First-principles data

a single Re adatom on bare θ-TaN(0001), ending in Ta / rev-vdW-DF2 / distance to the nearest Ta atom (at the easiest hop's saddle): 2.43 Å / height above the clean surface's outermost atom (at the easiest hop's saddle): 1.85 Å / Bader charge (at the easiest hop's saddle): -0.86 e / magnitude of its Hirshfeld spin moment (at the easiest hop's saddle): 0.00 μB